First-principles data

Calculations on WS3 (tungsten trisulphide) (P6/mmm, no. 191) (at 8 GPa) with GGA-PBEsol yield a computed band gap of 0.0 eV.